Simulation summary

Crystal  System  Functional  Remark  Electronic adsorption energy ΔE<sub>ads</sub>, exothermic negative [eV]
AlMe3 adsorbed on Si(111), with one CH3 on each top Si atom  coverage 0.87 per nm², intact  RPA+rSE@PBEsol//r²SCAN+rVV10  not checked against measurements; counts from the monomer, though the vapour can be largely dimers  -0.41
CoCp(CO)2 adsorbed on fluorinated monoclinic HfO2(001), with 7.6 bridging F per nm²  coverage 0.95 per nm², intact  HSE06-D3//r²SCAN+rVV10  not checked against measurements; one of several forms of this termination; the surface is metastable, as it has a lower form  -0.94
SiCl<sub>4</sub> adsorbed on bare Ge(111), with adatoms and rest atoms (2×2)  coverage 0.60 per nm², intact  r²SCAN+rVV10  this method missed its lab check; at best metastable, as a reacted form is lower in r2SCAN+rVV10  -0.48
AlCl3 adsorbed on amorphous Al2O3 with 7.2 F per nm²  coverage 0.90 per nm², intact  RPA@PBEsol//r²SCAN+rVV10  not checked against measurements; one small patch, and a learned potential made the glass; counts from the monomer, though the vapour can be largely dimers; the surface is metastable, as it has a lower form; a bond of the surface opens  -1.75